Computed values

CsRbScInO₄ in P2/m was studied in r2SCAN meta-GGA, where its hole mass (harmonic mean over directions) equals 1.230 m_e.
Hg2Mg3S5 in R3m was studied in r2SCAN meta-GGA, where its hole mass (harmonic mean over directions) equals 0.451 m_e.
Within r2SCAN meta-GGA, Ag₂ZnSiSeS₃ in P1 (remark: doubtful) is found to have a hole mass (harmonic mean over directions) of 0.895 m_e.
LaSc₂O₄I in P4/mmm was studied in r2SCAN meta-GGA, where its hole mass (harmonic mean over directions) equals 0.602 m_e.